Calculated properties

According to DFT-r2SCAN, CaNb3Se6 [P63/mcm] has an Im ε_inter at ħω = 0.5 eV of 0.07, an Im ε_inter at ħω = 0.75 eV of 0.00, an Im ε_inter at ħω = 1 eV of 0.00, an Im ε_inter at ħω = 1.25 eV of 0.06, an Im ε_inter at ħω = 1.5 eV of 0.25 and an Im ε_inter at ħω = 2 eV of 6.6.

According to r²SCAN+rVV10, C22H23ClN2O3 [P1, No. 1] has a closest C–H contact distance of 1.08 Å, a closest C–N contact distance of 1.16 Å, a nearest-neighbour spacing d(C–C) of 1.33 Å, a closest C–O contact distance of 1.36 Å and a closest C–Cl contact distance of 1.81 Å.

According to DFT-r2SCAN, intermetallic TaRu5Ga4 [P4/mmm, No. 123] has a R(450 nm) of 48 %, a R(550 nm) of 47 %, a R(633 nm) of 45 % and a R(650 nm) of 44 %.

At the DFT-r2SCAN level, HfPd2Zn [Fm-3m] shows an average volume per atom of 16.0 A^3/atom.

At the DFT-r2SCAN level, hafnium platinum indium antimonide (Hf2Pt2InSb) [I-42d, No. 122] shows a computed smallest valence-to-conduction band separation at the same k-point of 1.01 eV and a computed electronic band gap Eg with SOC included of 0.92 eV.

At the r²SCAN+rVV10 level, the Mössbauer signal from 121Sb nuclei in Hf2S7Sb2 [Imm2, No. 44] shows a Sb IS vs. InSb of -4.50 mm/s, a nuclear quadrupole coupling constant of antimony of 9.67 mm/s, a Vzz(Sb) of -22.1 ×10²¹ V/m² and an electric field gradient asymmetry η at the antimony nucleus of 0.48.

At the r²SCAN+rVV10 level, lanthanum iridium chloride (La2IrCl) [R-3m, No. 166] shows an Im ε_inter at ħω = 3 eV of 9.4 and an Im ε_inter at ħω = 5 eV of 8.3.

According to r²SCAN+rVV10, Cl12ReSe2 [Fdd2, No. 43] has an E_form of -0.67 eV/atom.

At the DFT-r2SCAN level, intermetallic NiRh3Zn4 [P4/mmm, No. 123] shows a density of states at the Fermi level of 0.42 per eV per atom.

According to DFT-r2SCAN, strontium palladium phosphide (SrPd4P2) [P42/mnm, No. 136] has an average QTAIM atomic volume of Sr of 16.8 Å3, an average QTAIM atomic volume of Pd of 16.8 Å3 and an average QTAIM atomic volume of P of 16.7 Å3.

According to DFT-r2SCAN, AuC2Mn4Si [P-6m2, No. 187] has a number of electrons in occupied 3d states per Mn atom of 5.6, an occupied Mn 3d band centre relative to EF of -3.02 eV, a number of electrons in occupied 5d states per Au atom of 9.7, an occupied Au 5d band centre relative to EF of -4.86 eV, a number of electrons in occupied 3p states per Si atom of 2.9 and an occupied Si 3p band centre relative to EF of -4.62 eV.

According to DFT-r2SCAN, intermetallic Fe2Pt8Ag [C2/m, No. 12] has a density of states at the Fermi level with spin-orbit coupling of 0.66 per eV per atom.